Simulation summary

crystal	symmetry	case	theory	result
VMo3STe7	P3m1	-	DFT (PBE)	DOS near EF (about ±0.4 eV) 0.267 states/eV per atom; spin polarization P close to the Fermi level -15.27 %; largest atomic spin magnetic moment 1.160 Bohr magnetons
SnGe10Si	Pm	sheared by +2.25% between the [001] and [010] axes	DFT (PBE)	DOS near EF (about ±0.4 eV) 0.053 states/eV per atom
WMo2TaTe8	Pm	-	LDA (VWN)	DOS near EF (about ±0.4 eV) 0.339 states/eV per atom
PtAl	P4/mmm	using the PtFe cell parameters	PW91	DOS near EF (about ±0.4 eV) 0.279 states/eV per atom
SnGeSi	Pmm2	+1.5% uniaxial strain along [001]	r2SCAN meta-GGA	DOS near EF (about ±0.4 eV) 0.077 states/eV per atom; strain energy per atom 1.513 meV/atom; uniaxial stress σ (positive in tension) 1.280 GPa
ZrWB4	P-6m2	using the NbWB4 cell parameters	optB86b-vdW	DOS near EF (about ±0.4 eV) 0.185 states/eV per atom
ordered Sn1.5Si1.5Ge2C	Pmm2	biaxial ε∥ = -2%, (100) plane	DFT-LDA	DOS near EF (about ±0.4 eV) 0.118 states/eV per atom
MoV3Se8	C2/m	(001) plane strained biaxially by -2.4%, remaining dimensions unchanged	DFT-LDA	DOS near EF (about ±0.4 eV) 0.723 states/eV per atom; spin polarization P close to the Fermi level 1.62 %; largest atomic spin magnetic moment 0.728 Bohr magnetons